DFT results

| Crystal | Symmetry | Method | Remark | Result |
|---|---|---|---|---|
| Hf2Ti2C3 | C2/m | r²SCAN | - | elastic stiffness C44 159 GPa; elastic stiffness C55 128 GPa; elastic stiffness C66 170 GPa; elastic stiffness C15 24.0 GPa; elastic stiffness C25 -6.5 GPa; elastic stiffness C35 2.8 GPa |
| Cu5ZnO8 | F-43m | r²SCAN | - | elastic stiffness C11 259 GPa; elastic stiffness C12 151 GPa; elastic stiffness C44 78.4 GPa |
| zeta-V2O5 | C2/m | r²SCAN | - | elastic stiffness C44 41.1 GPa; elastic stiffness C55 30.8 GPa; elastic stiffness C66 40.4 GPa; elastic stiffness C15 -1.4 GPa; elastic stiffness C25 -20.7 GPa; elastic stiffness C35 -23.6 GPa |
| TaMnB3 | Cmcm | r²SCAN | - | elastic stiffness C44 216 GPa; elastic stiffness C55 244 GPa; elastic stiffness C66 220 GPa |
| ZrPt5Zn4 | P4/mmm | r²SCAN | elastically unstable | elastic stiffness C11 113 GPa; elastic stiffness C12 263 GPa; elastic stiffness C13 184 GPa; elastic stiffness C33 236 GPa; elastic stiffness C44 92.7 GPa; elastic stiffness C66 85.3 GPa |
| K2Mg2TeO6 | C2/m | r²SCAN | - | elastic stiffness C46 5.5 GPa |
| Cu4Zn3 | Immm | r²SCAN | - | elastic stiffness C44 90.7 GPa; elastic stiffness C55 31.2 GPa; elastic stiffness C66 92.6 GPa |
| Nb3V3Sn2 | R32 | r²SCAN | - | elastic stiffness C11 218 GPa; elastic stiffness C12 128 GPa; elastic stiffness C13 110 GPa; elastic stiffness C33 192 GPa; elastic stiffness C44 60.6 GPa; elastic stiffness C14 8.7 GPa |
| C12H32Cl2MgN4O6 | P-1 | r²SCAN+rVV10 | - | elastic stiffness C11 21.9 GPa; elastic stiffness C12 7.9 GPa; elastic stiffness C13 9.9 GPa; elastic stiffness C22 28.9 GPa; elastic stiffness C23 8.1 GPa; elastic stiffness C33 25.6 GPa |
| C6H8MnO4 | C2/c | r²SCAN+rVV10 | - | elastic stiffness C46 4.8 GPa |
| Y2WMoSi2C | Cm | r²SCAN | - | elastic stiffness C46 7.4 GPa |
| Ag2MnGeS4 | I-4 | r²SCAN | - | elastic stiffness C16 0.0 GPa |